First-principles data

When triclinic C8H22I6N2 in P-1, No. 2 is calculated with r²SCAN+rVV10, the effective mass of holes at 22° to the a-axis is 1.3 m_0, the effective mass of holes at an angle of 16° to [10−1] is 6.8 m_0 and the effective mass of holes at 8° to the b-axis is 42 m_0.
We ran r²SCAN+rVV10 on orthorhombic K4IBr3 in Cmmm, No. 65 and found that its effective hole mass along the crystallographic c axis is 0.83 m_0, its hole effective mass along the a axis is 29 m_0 and its hole mass along the b-axis is 29 m_0.
When RbLiLa2Se4 in Cmcm is calculated with r²SCAN+rVV10, the effective hole mass along the crystallographic c axis is 0.69 m_0, the hole effective mass along the a axis is 2.5 m_0 and the hole mass along the b-axis is 4.2 m_0.
When monoclinic Co3BiO8 in P21, No. 4 is calculated with r²SCAN+U, the effective hole mass along the crystallographic c axis is 11 m_0, the hole mass along the b-axis is 22 m_0 and the hole effective mass along the a axis is 44 m_0.
When triclinic C18H15Cl3PSb in P-1, No. 2 is calculated with r²SCAN+rVV10, the effective mass of holes at an angle of 14° to [1−11] is 2.9 m_0, the effective mass of holes at an angle of 16° to [111] is 3.3 m_0 and the effective mass of holes at an angle of 8° to [10−1] is 11 m_0.
We ran r2SCAN on rhombohedral GaZn2SbO6 in R3, No. 146 and found that its hole effective mass mh* in the (001) plane is 2.8 m_0 and its effective hole mass along the crystallographic c axis is 5.4 m_0.
When triclinic C17H16N4O2 in P-1, No. 2 is calculated with r²SCAN+rVV10, the hole effective mass along the a axis is 0.98 m_0.
When tetragonal Sr8P5Cl in I-4, No. 82 is calculated with r²SCAN+rVV10, the hole effective mass mh* in the (001) plane is 0.91 m_0 and the effective hole mass along the crystallographic c axis is 1.2 m_0.